{"compound": "amorphous HfO2 with 6.7 OH groups/nm²", "system": "surface Hf atom (bonded to 5 O, and to O of the adsorbate; 2.4 Å below the adsorbate-free surface's top heavy atom) beside reacted HCHO (turned into CH3O2 (with OH from the slab, on Hf)), coverage 0.84 per nm²", "method": "r²SCAN+rVV10", "remark": "one small patch, and a learned potential made the glass; other products may be lower", "min. Hf-O bond distance [Å]": 1.99, "longest Hf–O bond length [Å]": 2.25, "interatomic distance of the Hf-O bond (substrate to adsorbate) [Å]": 2.19}